Computed values

With LDA, we obtain for GeMoCSn (R3m) an E_f of 0.6 eV atom⁻¹. Calculations on ScZnTl (P63/mmc) with MACE-MPA-0 (machine-learned potential) yield an elastic constant C44 of 41.64 GPa, a Poisson's ratio (Hill) of 0.260, a vL (polycrystal) of 3.970 km s⁻¹, a polycrystalline transverse sound velocity of 2.261 km s⁻¹ and a Debye temperature derived from elastic moduli of 272.5 K. Calculations on BaCuGaP2 (I-4m2) with r²SCAN+D3(BJ) (remark: doubtful) yield an electronic density of states near the Fermi level (within about 0.2 eV) of 0.070 states/eV per atom. Calculations on SnSiO4 (Cmmm) (+1% biaxial strain in the (010) plane) with rigid-ion Morse (force field) yield a V/N of 10 Å^3/atom. Calculations on NbZr2O6 (Immm) (-2.4% biaxial strain parallel to (001)) with PET-MAD-S 1.6 (machine-learned potential) yield a V/N of 10 Å^3/atom. Calculations on alpha-titanium aluminium carbide 312 (+1.5% biaxial strain parallel to (0001)) with PET-OMat-S (machine-learned potential) yield a V/N of 13 Å^3/atom. Experimentally, unstrained SrTiO3 (Pm-3m) has an electronic permittivity of 6.1 (refractive index squared). With r²SCAN+D3(BJ), we obtain for cubic strontium titanium oxide (Pm-3m) (+4.5% biaxial strain parallel to (001), zero out-of-plane strain) a softest optical mode frequency at q = 0 (negative if unstable) of -288.7 cm^-1 and an average high-frequency dielectric constant of 5.782. Calculations on Cu6STe5 (Pmm2) (+1.5% biaxial strain parallel to (001)) with PBE+D3(BJ) yield a V/N of 21 Å^3/atom.